{"formula": "tetragonal diiron boride", "sg": "I4/mcm, no. 140", "case": "(112) face", "xc": "DFT-r2SCAN", "surface formation energy [J m⁻²]": 2.63}
{"formula": "Ca2 Hf1 O4", "sg": "P42/ncm, no. 138", "case": "(100) face", "xc": "DFT-r2SCAN", "surface formation energy [J m⁻²]": 1.00}
{"formula": "As3 Ba2 U1", "sg": "C2/m, no. 12", "case": "(131) face", "xc": "DFT-r2SCAN", "surface formation energy [J m⁻²]": 0.50}
{"formula": "Al2 C1 N2 Ti5", "sg": "R3m, no. 160", "case": "(01-18) face", "xc": "DFT-r2SCAN", "surface formation energy [J m⁻²]": 2.16}
{"formula": "ordered In0.5Ga0.5Bi", "sg": "I-42d, no. 122", "case": "(101) face", "xc": "DFT-PBEsol", "surface formation energy [J m⁻²]": 0.40}
{"formula": "Bi6 Mo1 O12", "sg": "P21, no. 4", "case": "(102) face", "xc": "DFT-r2SCAN", "surface formation energy [J m⁻²]": 0.42}
{"formula": "Ag2 Cd1 Ge1 S4", "sg": "I-42m, no. 121", "case": "(001) face", "xc": "DFT-r2SCAN", "remark": "may be polar", "surface formation energy [J m⁻²]": 1.10}
{"formula": "ZrSiPo", "sg": "P4/nmm", "case": "(001) surface", "xc": "DFT-r2SCAN", "surface formation energy [J m⁻²]": 0.06}